Calculated properties

formula  symmetry  case  theory  remark  ²⁹Si Fermi contact term [MHz]  b(²⁹Si) (A∥ = a + 2b) [MHz]
diamond cubic Si  Fd-3m, #227  point defect Zr_i, charge +1, spin 3/2, about Td symmetry, nucleus: Si with 4 Si at 2.35 to 2.36 Å, 5.96 Å from the atom with the most spin, mean of 12 alike  r²SCAN on HSE06 geometries  the isotropic part lacks core polarization  -3.93  -0.30